Simulation summary

reaction Ru(dmpd)2* + H* → Ru(dmpd)* + Hdmpd* on Ru(10-15), Hdmpd: 2,4-dimethyl-1,3-pentadiene, dmpd: 2,4-dimethylpentadienyl by harmonic transition-state theory on r²SCAN+rVV10//rev-vdW-DF2 (remark: the same calculation in rev-vdW-DF2 missed its lab check on barriers; only an estimate, as no saddle converged) → log10 of the forward rate constant in s⁻¹ (200 °C, per site at unit coverages) -4.6, log10 of the forward rate constant in s⁻¹ (300 °C, per site at unit coverages) -1.4, log10 of the forward rate constant in s⁻¹ (400 °C, per site at unit coverages) 0.9, log10 of the backward rate constant in s⁻¹ (300 °C, per site at unit coverages) -15.4
reaction Ni(CH3CH(CH2)NCHCHNCH(CH3)CH3)(iPr-dad)* → Ni(iPr-dad)* + CH3CH(CH2)NCHCHNCH(CH3)CH3* on Ni-terminated δ-Ni2Si(100) (axes b < a < c), iPr-dad: 1,4-diisopropyl-1,4-diazabutadiene by harmonic transition-state theory on optB88-vdW//rev-vdW-DF2 (remark: the same calculation in rev-vdW-DF2 missed its lab check on barriers; the barrier may be too low, as DFT didn't follow the whole path) → log10 of the forward rate constant in s⁻¹ (200 °C) 10.3, log10 of the forward rate constant in s⁻¹ (300 °C) 10.9, log10 of the forward rate constant in s⁻¹ (400 °C) 11.4, log10 of the backward rate constant in s⁻¹ (300 °C, per site at unit coverages) 5.3
decomposition of surface-bound Ta(CH3O)2 to surface-bound Ta(CH3O) and CH3O on aluminum-terminated Al3Ta(110) by harmonic transition-state theory on optB88-vdW//rev-vdW-DF2 (remark: the same calculation in rev-vdW-DF2 missed its lab check on barriers; the saddle has no imaginary mode on a rigid slab; an earlier saddle may be higher) → log10 of the forward rate constant in s⁻¹ (200 °C) 5.9, log10 of the forward rate constant in s⁻¹ (300 °C) 7.1, log10 of the forward rate constant in s⁻¹ (400 °C) 7.9, log10 of the backward rate constant in s⁻¹ (300 °C, per site at unit coverages) 8.6
breakup of surface-bound CCN into adsorbed CN and a C adatom on the ruthenium/silicon-terminated (110) face of RuSi with the CsCl crystal structure by harmonic transition-state theory on rev-vdW-DF2 (remark: this method missed its lab check on barriers) → log10 of the forward rate constant in s⁻¹ (200 °C) -1.0, log10 of the forward rate constant in s⁻¹ (300 °C) 1.4, log10 of the forward rate constant in s⁻¹ (400 °C) 3.1, log10 of the backward rate constant in s⁻¹ (300 °C, per site at unit coverages) 3.5
surface step H2O* + I* → HI* + OH* on γ-TiAl(110) terminated by Al by harmonic transition-state theory on r²SCAN+rVV10//rev-vdW-DF2 (remark: the same calculation in rev-vdW-DF2 missed its lab check on barriers; a lower minimum lies just before the saddle; the slab's lower magnetic state isn't used) → log10 of the forward rate constant in s⁻¹ (200 °C, per site at unit coverages) 5.5, log10 of the forward rate constant in s⁻¹ (300 °C, per site at unit coverages) 6.5, log10 of the forward rate constant in s⁻¹ (400 °C, per site at unit coverages) 7.2
C2H5(a) → CH3CH(a) + H(a) on the Rh(211) facet by harmonic transition-state theory on rev-vdW-DF2 (remark: this method missed its lab check on barriers) → log10 of the forward rate constant in s⁻¹ (200 °C) 10.6, log10 of the forward rate constant in s⁻¹ (300 °C) 11.0, log10 of the forward rate constant in s⁻¹ (400 °C) 11.3, log10 of the backward rate constant in s⁻¹ (300 °C, per site at unit coverages) 8.3
surface reaction SiClI_ads → SiCl_ads + I_ads on NiSi(111), Ni/Si termination by harmonic transition-state theory on rev-vdW-DF2 (remark: this method missed its lab check on barriers; the surface itself rearranges; a bond is so stretched that an adsorbate may be little more than its pieces; the saddle has no imaginary mode on a rigid slab; the barrier may be too low, as DFT didn't follow the whole path) → log10 of the forward rate constant in s⁻¹ (200 °C) 11.8, log10 of the forward rate constant in s⁻¹ (300 °C) 11.9, log10 of the forward rate constant in s⁻¹ (400 °C) 11.9
the reaction SiCl2OC(CH3)(CHC(CH3)(O))* → SiClOC(CH3)(CHC(CH3)(O))* + Cl* on Si-terminated NiSi2(111) by harmonic transition-state theory on rev-vdW-DF2 (remark: this method missed its lab check on barriers) → log10 of the forward rate constant in s⁻¹ (200 °C) 5.7, log10 of the forward rate constant in s⁻¹ (300 °C) 6.9, log10 of the forward rate constant in s⁻¹ (400 °C) 7.7, log10 of the backward rate constant in s⁻¹ (300 °C, per site at unit coverages) 5.9
H atom transfer from adsorbed CH3CH2CH2C to the Al-terminated θ-CuAl2(001) surface, leaving CH3CH2CHC* by harmonic transition-state theory on r²SCAN+rVV10//rev-vdW-DF2 (remark: the same calculation in rev-vdW-DF2 missed its lab check on barriers; the surface itself rearranges) → log10 of the forward rate constant in s⁻¹ (200 °C) 1.5, log10 of the forward rate constant in s⁻¹ (300 °C) 3.5, log10 of the forward rate constant in s⁻¹ (400 °C) 5.0, log10 of the backward rate constant in s⁻¹ (300 °C, per site at unit coverages) 7.5
AlH(CH3)2(ads) → AlH(CH3)(ads) + CH3(ads) on mixed-terminated (Al/Ni) NiAl(110) by harmonic transition-state theory on optB88-vdW//rev-vdW-DF2 (remark: the same calculation in rev-vdW-DF2 missed its lab check on barriers) → log10 of the forward rate constant in s⁻¹ (200 °C) 7.5, log10 of the forward rate constant in s⁻¹ (300 °C) 8.3, log10 of the forward rate constant in s⁻¹ (400 °C) 8.8, log10 of the backward rate constant in s⁻¹ (300 °C, per site at unit coverages) 12.2, log10 of the reaction probability per collision from the gas (300 °C) 0.0
NH2(a) → NH(a) + H(a) on the Mo(321) facet by harmonic transition-state theory on RPBE//rev-vdW-DF2 → log10 of the forward rate constant in s⁻¹ (200 °C) 1.3, log10 of the forward rate constant in s⁻¹ (300 °C) 3.4, log10 of the forward rate constant in s⁻¹ (400 °C) 4.8, log10 of the backward rate constant in s⁻¹ (300 °C, per site at unit coverages) -0.1
the reaction AlI* + H* → Al* + HI* on Cu(111) by harmonic transition-state theory on rev-vdW-DF2 (remark: this method missed its lab check on barriers; no saddle, and the path may rise further) → log10 of the forward rate constant in s⁻¹ (200 °C, per site at unit coverages) -4.6, log10 of the forward rate constant in s⁻¹ (300 °C, per site at unit coverages) -1.1, log10 of the forward rate constant in s⁻¹ (400 °C, per site at unit coverages) 1.3
N(CH3)2_ads → CH3NCH2_ads + H_ads on silicon-terminated TiSi2(111) with the C54 structure by harmonic transition-state theory on r²SCAN+rVV10//rev-vdW-DF2 (remark: the same calculation in rev-vdW-DF2 missed its lab check on barriers) → log10 of the forward rate constant in s⁻¹ (200 °C) 0.6, log10 of the forward rate constant in s⁻¹ (300 °C) 2.8, log10 of the forward rate constant in s⁻¹ (400 °C) 4.3, log10 of the backward rate constant in s⁻¹ (300 °C, per site at unit coverages) 3.2
N(CH3)3 transfer from adsorbed AlH2(N(CH3)3) to the Al-terminated Al3Ti(110) surface (leaving adsorbed AlH2) by harmonic transition-state theory on rev-vdW-DF2 (remark: this method missed its lab check on barriers) → log10 of the forward rate constant in s⁻¹ (200 °C) 7.3, log10 of the forward rate constant in s⁻¹ (300 °C) 8.4, log10 of the forward rate constant in s⁻¹ (400 °C) 9.1, log10 of the backward rate constant in s⁻¹ (300 °C, per site at unit coverages) 8.5
CH2CHCHCH2O(a) → CH2CHCHCHO(a) + H(a) on the Ir(211) facet by harmonic transition-state theory on optB88-vdW//rev-vdW-DF2 (remark: the same calculation in rev-vdW-DF2 missed its lab check on barriers) → log10 of the forward rate constant in s⁻¹ (200 °C) 6.2, log10 of the forward rate constant in s⁻¹ (300 °C) 7.3, log10 of the forward rate constant in s⁻¹ (400 °C) 8.1, log10 of the backward rate constant in s⁻¹ (300 °C, per site at unit coverages) 0.8
the reaction SiCl2I2* → SiClI2* + Cl* on Si-terminated PtSi(011) (axes b < a < c) by harmonic transition-state theory on r²SCAN+rVV10//rev-vdW-DF2 (remark: the same calculation in rev-vdW-DF2 missed its lab check on barriers; a pose with a barely broken bond is lower; further bonds break past the saddle) → log10 of the forward rate constant in s⁻¹ (200 °C) 9.3, log10 of the forward rate constant in s⁻¹ (300 °C) 10.0, log10 of the forward rate constant in s⁻¹ (400 °C) 10.4